TiZr2O6 (P4_2/mnm); r2SCAN; magnetization M: 0.00 μB/atom
Ba2Pt5Cu5 (Pmmm); r2SCAN; magnetization M: 0.00 μB/atom
AuMo24Si7 (Im-3); r2SCAN; magnetization M: 0.00 μB/atom
AgAl5 (P-3m1); r2SCAN; magnetization M: 0.00 μB/atom
RbHgNO3Cl2 (P6_3/mmc); r²SCAN+rVV10; magnetization M: 0.00 μB/atom
AgTaP4O13 (P2_12_12_1); r2SCAN; magnetization M: 0.00 μB/atom
FeTiSbO6 (P42nm); r²SCAN+U; magnetization M: 0.00 μB/atom
ScAgSe2 (R3m); r2SCAN; magnetization M: 0.00 μB/atom
CoLa2 (C2/m); r2SCAN; magnetization M: 0.00 μB/atom
CuIn3Sb2Te2 (P-4m2); PBEsol; magnetization M: 0.00 μB/atom
Cu16Zn7CrSn8S32 (C2); HSEsol (remark: the magnetic order is undecided); magnetization M: 0.06 μB/atom
LiMnAsO4 (Pnma); r²SCAN+U; magnetization M: 0.00 μB/atom
AuIn31Sb32 (P-43m); r²SCAN+rVV10; magnetization M: 0.00 μB/atom
Pt3Pd (I4/mmm); r2SCAN; magnetization M: 0.36 μB/atom
SnPtTb (P-62m); r2SCAN (remark: 4f moments left out); magnetization M: 0.00 μB/atom
Ni5Fe7 (P4/mmm); r2SCAN; magnetization M: 1.92 μB/atom
Co7Gd2 (R-3m); r2SCAN; magnetization M: 0.48 μB/atom [measured: Co7Gd2 (phase not stated): saturation moment per atom 0.267 μB (4.2 K, crystalline compound)]
Fe3InGe2 (P6/mmm); r2SCAN; magnetization M: 0.00 μB/atom
Ni4Cu3YO12 (Im-3); r2SCAN; magnetization M: 0.20 μB/atom
Y3HoO6 (Ia-3); r²SCAN+rVV10 (remark: 4f moments left out); magnetization M: 0.00 μB/atom
Bi7Ni8CrY8 (F-43m); r2SCAN; magnetization M: 0.00 μB/atom
Ni2ScGe (P6_3/mmc); r2SCAN; magnetization M: 0.00 μB/atom
nevskite (BiSe) (P-3m1); rev-vdW-DF2; magnetization M: 0.00 μB/atom
Zr6GaN3 (P2_1/m); r2SCAN; magnetization M: 0.00 μB/atom